{"formula": "ordered PtSe1.2Te0.8", "sg": "#164", "case": "under uniaxial strain of -0.75% in the [1-100] direction", "xc": "rVV10", "calculated band-gap energy [eV]": 0.0}